compound	space group	system	functional	result
Li2SnO3	Cmmm	+2.4% uniaxial strain along [100], other dimensions held	PET-OMat-S (machine-learned potential)	E(ε) − E(0) 4.520 meV per atom; σ (uniaxial, tension positive) 5.359 GPa
LaY$_2$LuO$_6$	P3m1, trigonal	-1.5% biaxial strain in the (0001) plane	DFT-PBEsol	E(ε) − E(0) 5.366 meV per atom; average in-plane stress (tensile positive) -4.243 GPa
In$_2$Al$_3$As$_2$Sb$_3$	R3m, rhombohedral	-4.5% biaxial strain in the (0001) plane	SevenNet-0 (machine-learned potential)	E(ε) − E(0) 32.38 meV per atom; average in-plane stress (tensile positive) -4.086 GPa
NaCaLaF$_6$	P3, trigonal	-2% biaxial strain in the (0001) plane	DFT-r2SCAN	E(ε) − E(0) 4.314 meV per atom; average in-plane stress (tensile positive) -2.651 GPa